DFT results

| compound | space group | system | functional | remark | result | experiment |
|---|---|---|---|---|---|---|
| Li₂MgMnPd₄ | R-3m, rhombohedral | -3.6% (0001) biaxial strain | SCAN | - | volume 13.4 Å³/atom | - |
| AgPd₂Ge | Fm-3m, cubic | - | PET-OMat-S (machine-learned potential) | without LO-TO splitting | top optical phonon 171 cm-1 | - |
| Ruddlesden-Popper strontium orthostannate | I4/mmm, tetragonal | at 4 GPa | PET-OMat-S (machine-learned potential) | - | shear modulus (Hill average) 68.68 GPa; Young's modulus (Hill average) 175.1 GPa; elastic constant C11 236.5 GPa; elastic constant C12 52.78 GPa; elastic constant C13 84.99 GPa; elastic constant C33 252.0 GPa | - |
| GaAl₂N₂As | P2₁, monoclinic | - | WC | doubtful: it includes the strain energy of another functional's geometry | energy of formation -0.86 eV/atom | - |
| AlB5P6 | Amm2 | - | rev-vdW-DF2 | - | volume 17.2 Å³/atom | - |
| graphite (carbon) | P6₃/mmc, hexagonal | +1% (0001) biaxial strain | LDA | - | energy relative to the unstrained cell 6.376 meV/atom; mean in-plane stress, positive in tension 12.38 GPa | - |
| monoclinic soda ash | - | (001) biaxial strain, ε∥ = +1.5%, ε⊥ = 0 | PBE | doubtful | hole mass (harmonic mean over directions) 3.320 m_e | - |
| orthorhombic tridymite (silicon dioxide) | C222₁, orthorhombic | -1% (001) biaxial strain | PBE | - | lowest optical phonon at the zone centre (negative if imaginary) 37.28 cm⁻¹ | - |
| LaYAl₂O₆ | P-3m1, trigonal | - | AM05 | doubtful: it includes the strain energy of another functional's geometry | energy of formation -3.09 eV/atom | - |
| GaAl₂BN₄ | Cm, monoclinic | - | PET-MAD-S 1.6+D3(BJ) (machine-learned potential) | - | volume 9.3 Å³/atom | - |
| ordered Mg₀.₅Zn₀.₅O | P3m1, trigonal | - | PBE | - | energy relative to the R3m structure -14.70 meV/atom | - |
| ordered Mg₂Ge₀.₅Sn₀.₅O₄ | P2/m, monoclinic | using the Mg₄HfSnO₈ cell parameters | LDA+U | - | mean electron mass 0.28 m_e | - |
| ordered Sn₀.₅Ge₀.₅Te | Imma, orthorhombic | - | r2SCAN | - | energy of formation -0.11 eV/atom | - |
| BiSc3O6 | R3 | - | SevenNet-0+D3(BJ) (machine-learned potential) | - | energy of formation -3.06 eV/atom | - |
| ordered In₀.₂Ga₀.₈As | I-4, tetragonal | - | PBEsol | - | energy of formation -0.29 eV/atom | - |
| TaNbO₅ | Cm, monoclinic | - | PBEsol | - | calculated band gap 2.82 eV | - |
| Co₃PtSi₄ | R3, rhombohedral | - | PET-OMat-S (machine-learned potential) | - | bulk modulus 206 GPa | - |
| ordered In₀.₅Ga₀.₅Te | I222, orthorhombic | - | PBEsol | doubtful: it includes the strain energy of another functional's geometry | energy of formation -0.20 eV/atom | - |
| InAlO₃ | R32, rhombohedral | - | PBE | - | calculated band gap 2.32 eV | - |
| Ti₂AlN₃ | P-3m1, trigonal | at 8 GPa | r2SCAN | - | lattice constant a 2.923 Å; lattice constant c 7.221 Å; density 5.120 g/cm³; mean distance to the nearest neighbour 2.038 Å; mean distance from the Ti site to its 6 nearest neighbours 2.100 Å | - |
| SiCO₄ | P6₃mc, hexagonal | - | PBE0@PBE | - | calculated smallest direct gap 8.318 eV | - |
| TiNbAlC | P-6m2 | +3% uniaxial strain along [0001] | RPBE | - | density of states within about 0.2 eV of the Fermi level 0.345 states/eV per atom | - |
| wurtzite CdS | P63mc | +1.2% biaxial strain in the (0001) plane | PBEsol | doubtful | mean electronic relative permittivity 6.305; long-wavelength refractive index (mean over directions) 2.511 | unstrained CdS (P63mc): refractive index 2.5 (average index); unstrained CdS (wurtzite, P63mc): electronic permittivity 5.4 |
| Ag₃Ni₃Sn₂ | R3m, rhombohedral | - | PET-OMat-S (machine-learned potential) | - | elastic constant C11 152.9 GPa; elastic constant C12 105.7 GPa; elastic constant C13 71.86 GPa; elastic constant C33 173.7 GPa; elastic constant C44 -1.40 GPa | - |